- Zr3TaCr8 (Cm), Mo substituting for Zr (next to 12 Cr, 3 Ta and 1 Zr), 1 in 9: PBEsol substitution energy E_sub 0.48 eV
- NiCu3 (P4/mmm), (110) surface, 3.5 Å film: mBEEF total magnetic moment per atom 0.17 μ_B/atom